First-principles data

Formula  Space group  Case  Theory  Remark  Result
TiTaNbC3  I4mm  +1% uniaxial strain along [110]  DFT (PBE)  -  density of states within about 0.2 eV of the Fermi energy 0.335 states/eV per atom; strain energy per atom 1.936 meV/atom; σ (uniaxial, tension positive) 5.852 GPa
NaKNbSe2  P3m1  -  PET-OMat-S (machine-learned potential)  -  compression modulus 24 GPa
NaMgP  P63mc  +2.25% biaxial strain in the (0001) plane  DFT-LDA  -  wavenumber of the lowest-lying optical phonon at the Brillouin zone centre (negative if imaginary) 64.14 cm⁻¹
W3MoS6Se2  Imm2  -  PBE+D3(BJ)  -  formation enthalpy -0.86 eV/atom
ordered WS1.75Se0.25  P3m1  -3% uniaxial strain along [11-20], other dimensions held  rev-vdW-DF2  doubtful  CBM effective mass 0.53 m₀
ordered Sb2Se1.5Te1.5  P-1  +2% biaxial strain in the (001) plane  PET-OMat-S+D3(BJ) (machine-learned potential)  -  strain energy per atom 3.341 meV/atom; half-trace of the in-plane stress tensor (compression negative) 0.869 GPa
Cd4Zn4STe7  Cm  -1% biaxial strain in the (100) plane  Stillinger-Weber (force field)  -  cell volume per atom 29.5 Å³/atom
La2TaAsO8  Cm  -3% biaxial strain in the (001) plane  DFT (PBEsol)  -  longest O bond length in the first coordination shell 1.983 Å; lattice strain perpendicular to the (001) planes 4.231 %
ordered Mg0.5Zn0.5Cl2  C2/m  -0.8% biaxial strain in the (100) plane  r2SCAN+D4  doubtful: it includes the strain energy of another functional's geometry  strain energy per atom 0.652 meV/atom
Re3Ru5  Pmm2  -  MACE-MPA-0 (machine-learned potential)  -  compression modulus 358 GPa
ReMoO6  P21/m  -  PET-MAD-S 1.6 (machine-learned potential)  -  compression modulus 177 GPa
Mn6SnGeC2  P4/mmm  -  SevenNet-0 (machine-learned potential)  without LO-TO splitting  top zone-centre optical mode 691 cm⁻¹